Formula	Space group	Functional	R at λ = 450 nm [%]	R at λ = 550 nm [%]	R at λ = 633 nm [%]	R at λ = 650 nm [%]
Sr4ScTi3O12	Im-3m	r2SCAN meta-GGA	17	14	13	12
orthorhombic Pd2MoGe3	Pmc21	r2SCAN meta-GGA	49	49	51	51
cubic SnCoSb	F-43m	r2SCAN meta-GGA	46	45	48	50
hexagonal Ag2Pd3Y3	P63/mcm	r2SCAN meta-GGA	31	55	64	65